Simulation summary

According to HSE06 on r²SCAN geometries, an O atom (bonded to 2 In, 1 Ga and 1 Zn; 2.72 Å from the defect) at an O vacancy holding one H (charge -1; as H on metal; the missing O was bonded to 3 In and 1 Zn; nearest metals Zn at 1.6 Å, In at 2.0 Å, In at 2.3 Å, In at 2.5 Å and Ga at 3.6 Å) in InGaZnO4 (amorphous) (remark: such values missed their lab check; a learned potential made the glass; metals trap two of the electrons, and in HSE06 such forms are almost never as stable as charge +1) has a quadrupole coupling C_Q of ¹⁷O of 2.64 MHz.
According to r²SCAN, an O atom (bonded to 1 In and 3 Ga at 1.87 to 2.53 Å) in amorphous In-Ga oxide (In:Ga = 1:2) (defect-free, quenched sample 1) (remark: such values missed their lab check; a learned potential made the glass) has a quadrupole coupling C_Q of ¹⁷O of 4.08 MHz and a field-gradient asymmetry η of 0.50.
According to LAK on r²SCAN geometries, an O atom (bonded to 3 Ga at 1.81 to 1.90 Å) in amorphous In-Ga-Zn oxide (In:Ga:Zn = 2:2:1) (defect-free, quenched sample 2) (remark: such values missed their lab check; a learned potential made the glass) has a quadrupole coupling C_Q of ¹⁷O of 5.52 MHz.
At the HSE06 on r²SCAN geometries level, an O atom (bonded to 2 In and 1 Ga; 3.12 Å from the defect) at an O vacancy (charge 0; the missing O was bonded to 3 In and 1 Ga; nearest metals In at 1.8 Å, Ga at 1.9 Å, In at 2.6 Å, In at 3.4 Å and In at 3.6 Å) in amorphous In-Ga-Zn oxide (In:Ga:Zn = 2:1:1) (remark: such values missed their lab check; a learned potential made the glass) shows a quadrupole coupling C_Q of ¹⁷O of 4.78 MHz.
At the r²SCAN level, an O atom (bonded to 2 In and 2 Ga; 3.82 Å from the defect) at an O vacancy (charge 0; the missing O was bonded to 3 In; nearest metals In at 1.8 Å, In at 2.2 Å, In at 2.3 Å, In at 2.8 Å and Ga at 3.8 Å) in amorphous indium-gallium oxide (3:1 In:Ga) (remark: such values missed their lab check; a learned potential made the glass) shows a quadrupole coupling C_Q of ¹⁷O of 1.94 MHz and a field-gradient asymmetry η of 0.74.
At the LAK on r²SCAN geometries level, an O atom (bonded to 4 In; 2.77 Å from the defect) at interstitial H (charge +1; as a hydroxyl; nearest metals In at 2.5 Å, In at 2.7 Å, In at 2.8 Å, In at 2.8 Å and In at 2.9 Å) in amorphous indium-zinc oxide (5:1 In:Zn) (remark: such values missed their lab check; a learned potential made the glass) shows a quadrupole coupling C_Q of ¹⁷O of -1.88 MHz.
At the r²SCAN with semicore states level, an O atom (bonded to 2 In and 1 Ga at 1.90 to 2.20 Å) in amorphous mixed oxide of indium, gallium and zinc in the atomic proportions 3:1:2 (sample 2, generated by quenching, no defect introduced) (remark: such values missed their lab check; a learned potential made the glass) shows a quadrupole coupling C_Q of ¹⁷O of 5.11 MHz.
According to HSE06 on r²SCAN geometries, an O atom (bonded to 2 Ga and 1 Zn; to 1 In, 2 Ga and 1 Zn without the defect; 3.46 Å from the defect) at interstitial H (charge -1; as a hydroxyl; nearest metals Zn at 2.5 Å, Ga at 2.5 Å, Ga at 2.6 Å, Ga at 2.8 Å and Ga at 3.2 Å) in amorphous mixed oxide of indium, gallium and zinc in the atomic proportions 2:3:1 (remark: such values missed their lab check; a learned potential made the glass; metals trap two of the electrons, and in HSE06 such forms are almost never as stable as charge +1) has a quadrupole coupling C_Q of ¹⁷O of 4.73 MHz.
According to LAK on r²SCAN geometries, an O atom (bonded to 3 In and 1 Ga at 2.00 to 2.34 Å) in amorphous mixed oxide of indium, gallium and zinc in the atomic proportions 3:1:1 (sample 4, generated by quenching, no defect introduced) (remark: such values missed their lab check; a learned potential made the glass; the sign means little, as η is near 1) has a quadrupole coupling C_Q of ¹⁷O of -1.08 MHz.
At the HSE06 on r²SCAN geometries level, an O atom (bonded to 2 Ga and 1 Zn; 2.86 Å from the defect) at an O vacancy holding one H (charge +1; as H on metal; the missing O was bonded to 3 Ga; nearest metals Ga at 1.8 Å, Ga at 2.0 Å, Ga at 2.3 Å, Ga at 3.3 Å and Zn at 3.4 Å) in amorphous gallium-zinc oxide (2:1 Ga:Zn) (remark: such values missed their lab check; a learned potential made the glass) shows a quadrupole coupling C_Q of ¹⁷O of 5.76 MHz.
At the HSE06 on r²SCAN geometries level, an O atom (bonded to 2 In and 1 Zn; 3.13 Å from the defect) at an O vacancy (charge 0; the missing O was bonded to 1 In, 1 Ga and 1 Zn; nearest metals Ga at 1.5 Å, In at 1.7 Å, Zn at 2.3 Å, In at 3.2 Å and Zn at 3.4 Å) in amorphous mixed oxide of indium, gallium and zinc in the atomic proportions 4:2:3 (remark: such values missed their lab check; a learned potential made the glass) shows a quadrupole coupling C_Q of ¹⁷O of 5.03 MHz.
At the LAK on r²SCAN geometries level, an O atom (bonded to 2 In, 1 Ga and 1 Zn; 3.56 Å from the defect) at interstitial H (charge -1; as a hydroxyl; nearest metals Ga at 2.3 Å, In at 2.4 Å, Ga at 2.6 Å, Zn at 2.6 Å and In at 2.6 Å) in amorphous mixed oxide of indium, gallium and zinc in the atomic proportions 1:2:1 (remark: such values missed their lab check; a learned potential made the glass; metals trap two of the electrons, and in HSE06 such forms are almost never as stable as charge +1; includes a lasting rearrangement of the glass) shows a quadrupole coupling C_Q of ¹⁷O of -1.42 MHz.
At the r²SCAN with semicore states level, an O atom (bonded to 3 Zn at 1.83 to 1.92 Å) in amorphous mixed oxide of indium, gallium and zinc in the atomic proportions 1:1:2 (sample 1, generated by quenching, no defect introduced) (remark: such values missed their lab check; a learned potential made the glass) shows a quadrupole coupling C_Q of ¹⁷O of 4.56 MHz.
At the r²SCAN with semicore states level, an O atom (bonded to 1 Ga and 2 Zn at 1.83 to 1.98 Å) (the higher in coupling of 2 such) in amorphous Ga-Zn oxide (Ga:Zn = 1:5) (defect-free, quenched sample 2) (remark: such values missed their lab check; a learned potential made the glass) shows a quadrupole coupling C_Q of ¹⁷O of 4.04 MHz.
At the LAK on r²SCAN geometries level, an O atom (bonded to 1 In and 3 Zn; 2.82 Å from the defect) at interstitial H (charge -1; as a hydroxyl; nearest metals Zn at 2.4 Å, Zn at 2.4 Å, Zn at 2.6 Å, Ga at 2.7 Å and Ga at 2.8 Å) in amorphous In-Ga-Zn oxide (In:Ga:Zn = 1:3:6) (remark: such values missed their lab check; a learned potential made the glass; metals trap two of the electrons, and in HSE06 such forms are almost never as stable as charge +1; includes a lasting rearrangement of the glass) shows a quadrupole coupling C_Q of ¹⁷O of -3.28 MHz.
At the LAK on r²SCAN geometries level, an O atom (bonded to 4 Zn at 1.95 to 2.10 Å) in amorphous mixed oxide of indium, gallium and zinc in the atomic proportions 5:1:6 (sample 3, generated by quenching, no defect introduced) (remark: such values missed their lab check; a learned potential made the glass) shows a quadrupole coupling C_Q of ¹⁷O of 1.35 MHz.
According to LAK on r²SCAN geometries, an O atom (bonded to 4 In; 3.69 Å from the defect) at an O vacancy holding two H (charge +2; as one H on metal and a hydroxyl; the missing O was bonded to 4 In; nearest metals In at 1.9 Å, In at 2.2 Å, In at 2.3 Å, In at 2.5 Å and In at 3.7 Å) in In2O3 (amorphous) (remark: such values missed their lab check; a learned potential made the glass) has a quadrupole coupling C_Q of ¹⁷O of 2.20 MHz.
At the r²SCAN level, an O atom (bonded to 3 Ga; 3.33 Å from the defect) at interstitial H (charge -1; as a hydroxyl; nearest metals Ga at 2.6 Å, Ga at 2.6 Å, Ga at 2.8 Å, Ga at 2.8 Å and Ga at 2.9 Å) in amorphous Ga2O3 (remark: such values missed their lab check; a learned potential made the glass; metals trap two of the electrons, and in HSE06 such forms are almost never as stable as charge +1) shows a quadrupole coupling C_Q of ¹⁷O of 5.20 MHz and a field-gradient asymmetry η of 0.17.
At the LAK on r²SCAN geometries level, an O atom (bonded to 1 In and 2 Ga; 2.89 Å from the defect) at interstitial H (charge +1; as a hydroxyl; nearest metals Ga at 2.3 Å, Ga at 2.3 Å, Ga at 2.5 Å, Ga at 2.9 Å and In at 3.2 Å) in amorphous In-Ga oxide (In:Ga = 1:1) (remark: such values missed their lab check; a learned potential made the glass) shows a quadrupole coupling C_Q of ¹⁷O of 5.03 MHz.
At the r²SCAN level, an O atom (bonded to 3 In and 1 Ga; 3.96 Å from the defect) at interstitial H (charge +1; as a hydroxyl; nearest metals Zn at 2.4 Å, In at 2.6 Å, Ga at 2.6 Å, In at 2.7 Å and In at 2.8 Å) in amorphous mixed oxide of indium, gallium and zinc in the atomic proportions 10:1:1 (remark: such values missed their lab check; a learned potential made the glass) shows a quadrupole coupling C_Q of ¹⁷O of 2.77 MHz and a field-gradient asymmetry η of 0.85.
At the LAK on r²SCAN geometries level, an O atom (bonded to 4 Zn at 1.98 to 2.14 Å) in amorphous indium-zinc oxide (1:3 In:Zn) (sample 1, generated by quenching, no defect introduced) (remark: such values missed their lab check; a learned potential made the glass) shows a quadrupole coupling C_Q of ¹⁷O of -1.71 MHz.
At the LAK on r²SCAN geometries level, an O atom (bonded to 1 Ga and 3 Zn; 3.18 Å from the defect) at an O vacancy (charge 0; the missing O was bonded to 1 In and 3 Zn; nearest metals Zn at 1.5 Å, Zn at 1.7 Å, Zn at 1.8 Å, In at 2.3 Å and Zn at 3.3 Å) in amorphous mixed oxide of indium, gallium and zinc in the atomic proportions 1:1:4 (remark: such values missed their lab check; a learned potential made the glass) shows a quadrupole coupling C_Q of ¹⁷O of 2.39 MHz.